DFT results

| formula | symmetry | method | volume [Å³ per atom] |
|---|---|---|---|
| FeHfF₆ | Immm | r2SCAN+U | 17 |